| Compound | Space group | Functional | Theoretical energy gap [eV] |
|---|---|---|---|
| Hf3Ti3Fe4Ni2 | I4/mmm | HISS | 0.00 |